DFT results

At the PET-OMAD-S (machine-learned potential) level, Mo4TiZrN6 (P-3m1, no. 164) (+0.75% biaxial strain in the (0001) plane) shows an energy relative to the unstrained cell of 1.891 meV/atom and a mean in-plane stress, positive in tension of 3.935 GPa.
According to DFT (PBE), rock-salt zinc oxide (Fm-3m, no. 225) has a calculated smallest direct gap of 1.917 eV. Experimentally, ZnO (P63mc) has a band gap of 3.4 eV (298 K).